{"formula": "Sn2GeSi", "sg": "R3m, no. 160", "case": "+2.4% strain along [11-20], no Poisson relaxation", "xc": "GFN1-xTB (tight binding)", "energy difference ΔE with respect to the unstrained lattice [meV/atom]": 2.797, "tension-positive uniaxial stress [GPa]": 1.393}
{"formula": "Ta2NbWO8", "sg": "Imm2", "case": "+1.6% biaxial strain in the (001) plane, other dimensions held", "xc": "PET-MAD-S 1.6 (machine-learned potential)", "energy difference ΔE with respect to the unstrained lattice [meV/atom]": 14.57, "half-trace of the in-plane stress tensor (compression negative) [GPa]": 8.641}
{"formula": "GeSiO4", "sg": "C2221, no. 20", "case": "+2% strain along [001], no Poisson relaxation", "xc": "GGA-PBEsol", "energy difference ΔE with respect to the unstrained lattice [meV/atom]": 0.784, "tension-positive uniaxial stress [GPa]": 0.926}
{"formula": "Cu3Ti-type Cu3Sn", "case": "biaxial ε∥ = -0.75%, (001) plane", "xc": "PET-OMAD-S (machine-learned potential)", "energy difference ΔE with respect to the unstrained lattice [meV/atom]": 0.768, "half-trace of the in-plane stress tensor (compression negative) [GPa]": -1.226}
{"formula": "MnFeNi6", "sg": "Cmmm, no. 65", "case": "biaxial ε∥ = +1.5%, (001) plane", "xc": "MACE-MPA-0 (machine-learned potential)", "energy difference ΔE with respect to the unstrained lattice [meV/atom]": 4.178, "half-trace of the in-plane stress tensor (compression negative) [GPa]": 3.797}
{"formula": "cubic SrTiO3", "sg": "Pm-3m, no. 221", "case": "biaxial ε∥ = -0.75%, (001) plane", "xc": "GGA-PBEsol", "energy difference ΔE with respect to the unstrained lattice [meV/atom]": 1.824, "half-trace of the in-plane stress tensor (compression negative) [GPa]": -3.046}
{"formula": "Ba2TaSnO6", "sg": "P4/mmm", "case": "-1.2% biaxial strain in the (100) plane", "xc": "GGA-PBEsol", "energy difference ΔE with respect to the unstrained lattice [meV/atom]": 4.153, "half-trace of the in-plane stress tensor (compression negative) [GPa]": -3.303}
{"formula": "K2MoCl3Br3", "sg": "R3m", "case": "-0.75% uniaxial strain along [0001]", "xc": "PET-OMat-S (machine-learned potential)", "energy difference ΔE with respect to the unstrained lattice [meV/atom]": 0.104, "tension-positive uniaxial stress [GPa]": -0.140}
{"formula": "Ga2AlPAs2", "sg": "P3m1, no. 156", "case": "-1.2% [0001] uniaxial strain", "xc": "PW91", "energy difference ΔE with respect to the unstrained lattice [meV/atom]": 1.363, "tension-positive uniaxial stress [GPa]": -1.591}
{"formula": "La2Ni2Ga3Al", "sg": "Amm2, no. 38", "case": "biaxial ε∥ = -1.5%, (010) plane", "xc": "MACE-MPA-0 (machine-learned potential)", "energy difference ΔE with respect to the unstrained lattice [meV/atom]": 4.637, "half-trace of the in-plane stress tensor (compression negative) [GPa]": -2.499}
{"formula": "Cd2B2O5", "sg": "P-1, no. 2", "case": "biaxial ε∥ = +1%, (010) plane", "xc": "PET-OMAD-S (machine-learned potential)", "energy difference ΔE with respect to the unstrained lattice [meV/atom]": 1.124, "half-trace of the in-plane stress tensor (compression negative) [GPa]": 1.522}
{"formula": "In3Al2As5", "sg": "Cm, no. 8", "case": "biaxial ε∥ = +1.5%, (001) plane", "xc": "SevenNet-0 (machine-learned potential)", "energy difference ΔE with respect to the unstrained lattice [meV/atom]": 2.966, "half-trace of the in-plane stress tensor (compression negative) [GPa]": 1.166}